First-principles data

| compound | space group | system | method | remark | result |
|---|---|---|---|---|---|
| BaZnSb₂ | P4/nmm, #129 | - | MS-B86bl | - | density of electronic states g(E) within roughly 0.2 eV on either side of the Fermi level 0.166 states/eV per atom |
| CoPt₃Ni₂Si₃ | Imm2, #44 | +0.5% axial strain in the [001] direction | HSE06 hybrid DFT | - | density of electronic states g(E) within roughly 0.2 eV on either side of the Fermi level 0.411 states/eV per atom |
| TiNb₆Al | Amm2, #38 | - | r2SCAN meta-GGA | - | density of electronic states g(E) within roughly 0.2 eV on either side of the Fermi level 1.052 states/eV per atom |
| La₄PSe₃ | I4/mmm, #139 | +0.75% isotropic strain within the (001) plane | HSE06 hybrid DFT | - | density of electronic states g(E) within roughly 0.2 eV on either side of the Fermi level 0.393 states/eV per atom |
| Pt₅GaAs | P4/mmm, #123 | under +4.5% shear between [100] and [001] | r2SCAN-L | - | density of electronic states g(E) within roughly 0.2 eV on either side of the Fermi level 0.179 states/eV per atom |
| Cr4NiGaC2 | P-6m2 | - | DFT-LDA | - | density of electronic states g(E) within roughly 0.2 eV on either side of the Fermi level 0.993 states/eV per atom |
| Sc₂Cd | I4/mmm, #139 | - | AM05 | - | density of electronic states g(E) within roughly 0.2 eV on either side of the Fermi level 1.571 states/eV per atom; mean Fermi speed 2.389 10⁵ m/s |
| Cs2Lu2Bi2S | I4/mmm | +1.6% uniaxial strain along [100] | BLYP | - | density of electronic states g(E) within roughly 0.2 eV on either side of the Fermi level 0.282 states/eV per atom |
| KSmO2 | R-3m | - | MS-PBEl | - | density of electronic states g(E) within roughly 0.2 eV on either side of the Fermi level 0.924 states/eV per atom; mean Fermi speed 0.534 10⁵ m/s; spin polarisation near the Fermi level 100 %; maximum site-projected spin moment 4.982 μ_B |
| Ir₃Se₂Te₄ | C2/m, #12 | +1.5% axial strain in the [100] direction | r2SCAN+D3(BJ)-ATM+SOC | - | density of electronic states g(E) within roughly 0.2 eV on either side of the Fermi level 0.180 states/eV per atom |
| IrRhSi₂ | P2₁/m, #11 | - | AM05 | doubtful: the average over energy may be far from the value at the Fermi level itself, and can even change the other way | density of electronic states g(E) within roughly 0.2 eV on either side of the Fermi level 0.346 states/eV per atom |
| tetragonal rutile vanadium(IV) oxide | - | +1.5% axial strain in the [110] direction | DFT (PBEsol) | - | density of electronic states g(E) within roughly 0.2 eV on either side of the Fermi level 0.518 states/eV per atom; spin polarisation near the Fermi level 79.28 %; maximum site-projected spin moment 0.805 μ_B; E(ε) − E(0) 3.053 meV/atom; uniaxial stress (tension positive) 6.728 GPa |
| Eu2H3F | P-3m1 | - | WC | - | density of electronic states g(E) within roughly 0.2 eV on either side of the Fermi level 0.128 states/eV per atom; spin polarisation near the Fermi level 99.59 %; maximum site-projected spin moment 6.803 μ_B |
| SrSnS3 | Pm-3m | at 12 GPa | r2SCAN meta-GGA | - | density of electronic states g(E) within roughly 0.2 eV on either side of the Fermi level 0.298 states/eV per atom; G_Hill 47.97 GPa; Young's modulus (Voigt–Reuss–Hill average) 126.6 GPa; elastic stiffness c11 222.6 GPa; elastic stiffness c12 63.88 GPa; elastic stiffness c44 33.83 GPa |
| Sc₄Pt₃Zn | P4/mmm, #123 | - | SG4 | - | density of electronic states g(E) within roughly 0.2 eV on either side of the Fermi level 0.558 states/eV per atom |
| Hf3B2N | P-3m1 | +2.4% uniaxial strain along [0001], other dimensions held | HSE06 hybrid DFT | - | density of electronic states g(E) within roughly 0.2 eV on either side of the Fermi level 0.263 states/eV per atom; E(ε) − E(0) 8.152 meV/atom; uniaxial stress (tension positive) 8.058 GPa |
| 6R-tantalum(IV) selenide | - | - | DFT-LDA | - | density of electronic states g(E) within roughly 0.2 eV on either side of the Fermi level 0.583 states/eV per atom |
| NiBiNO | P4/nmm, #129 | under 3 GPa | HSEsol | - | density of electronic states g(E) within roughly 0.2 eV on either side of the Fermi level 0.112 states/eV per atom |
| cubic LaCuO₃ | - | under 8 GPa | DFT-LDA | - | density of electronic states g(E) within roughly 0.2 eV on either side of the Fermi level 0.207 states/eV per atom |
| SrP | C2/m, #12 | - | HSE06 hybrid DFT | doubtful: the average over energy may be far from the value at the Fermi level itself, and can even change the other way | density of electronic states g(E) within roughly 0.2 eV on either side of the Fermi level 0.331 states/eV per atom |
| AuAgBr5 | C2/m | - | vdW-DF-cx | - | density of electronic states g(E) within roughly 0.2 eV on either side of the Fermi level 0.470 states/eV per atom |
| Mg4LaAl3 | P4/mmm | -3% biaxial strain in the (100) plane, other dimensions held | HSE06 hybrid DFT | - | density of electronic states g(E) within roughly 0.2 eV on either side of the Fermi level 0.304 states/eV per atom; E(ε) − E(0) 15.98 meV/atom; direction-averaged in-plane stress σip (positive for tension) -3.826 GPa |
| Sn₂S₃Te | P3m1, #156 | - | PBEsol+D3(BJ) | - | density of electronic states g(E) within roughly 0.2 eV on either side of the Fermi level 0.255 states/eV per atom |
| LaAuZnAs₂ | P3m1, #156 | - | SCAN | - | density of electronic states g(E) within roughly 0.2 eV on either side of the Fermi level 0.056 states/eV per atom |
| V4Mo | R-3m | - | HSE06 hybrid DFT | - | density of electronic states g(E) within roughly 0.2 eV on either side of the Fermi level 1.013 states/eV per atom |
| TaRh₅ | Cmmm, #65 | +1% isotropic strain within the (010) plane | DFT (PBEsol) | - | density of electronic states g(E) within roughly 0.2 eV on either side of the Fermi level 0.810 states/eV per atom; E(ε) − E(0) 3.878 meV/atom; direction-averaged in-plane stress σip (positive for tension) 4.314 GPa |
| PbZnTe2 | R-3m | at 0.5 GPa | r2SCAN meta-GGA | - | density of electronic states g(E) within roughly 0.2 eV on either side of the Fermi level 0.115 states/eV per atom |
| Pt2Si3 | P63/mmc | +3% biaxial strain in the (10-10) plane, other dimensions held | LAK | - | density of electronic states g(E) within roughly 0.2 eV on either side of the Fermi level 0.280 states/eV per atom |
| Hf2CoCu3Al2 | P3m1 | - | GAM | - | density of electronic states g(E) within roughly 0.2 eV on either side of the Fermi level 0.579 states/eV per atom |
| Al₃P₂Sb | Immm, #71 | using the Al₃As₂Sb cell parameters | DFT (PBEsol) | - | density of electronic states g(E) within roughly 0.2 eV on either side of the Fermi level 0.294 states/eV per atom |
| B19 MoRh | - | -1.2% axial strain in the [100] direction | DFT (PBEsol) | - | density of electronic states g(E) within roughly 0.2 eV on either side of the Fermi level 0.795 states/eV per atom; mean Fermi speed 4.993 10⁵ m/s; E(ε) − E(0) 3.183 meV/atom; uniaxial stress (tension positive) -5.850 GPa |
| B2 IrAl | - | under 8 GPa | vdW-DF-cx | - | density of electronic states g(E) within roughly 0.2 eV on either side of the Fermi level 0.290 states/eV per atom; mean Fermi speed 4.331 10⁵ m/s |